First-principles data

- Cd3Hg2Se2Te3(010) slab in Cm, 9.0 Å thick film: SCAN+rVV10 ionization potential 5.47 eV
- Ga2PSb(010) slab in Cm, 4.1 Å thick film: r2SCAN meta-GGA ionization potential 5.35 eV
- lithium copper titanium sulfide Li2Cu2TiS4 in I-42m, (001) surface, 5.6 Å thick film: r2SCAN meta-GGA ionization potential 3.91 eV
- Zr2Sn3S7Se3 in Cm, sheet, 1 layer: rVV10 ionization potential 6.35 eV
- Cs3Cl2Br(10-10) slab in P-3m1, 12.8 Å thick film: PBEsol+D3(BJ) ionization potential 4.77 eV
- Na2AgPO4(100) slab in I-42m, 9.6 Å thick film: DFT (PBEsol) ionization potential 4.69 eV
- CdZn2SeTe2(100) slab in I-4m2, 10.7 Å thick film: PBEsol+D3 ionization potential 5.26 eV
- YAl3O6, (100) film, about 10 Å thick (on the ordered crystal's own axes), with Lu for the outermost Al: HSE06 hybrid DFT ionization potential 2.55 eV
- Pt3S2Te3Se, free-standing 2D crystal: DFT (PBEsol) (remark: doubtful) ionization potential 4.96 eV
- HfZrS2Se2 in Cm, free-standing 2D crystal, thickness 1 layer: rev-vdW-DF2 ionization potential 6.12 eV
- YFBr2, bromine-site iodine in a sheet, substituted fraction x = 1/18: r2SCAN meta-GGA ionization potential 7.40 eV
- Pb2Sn2SeTe3 in R-3m, (10-10) surface, 5.1 Å film: DFT (PBEsol) ionization potential 4.52 eV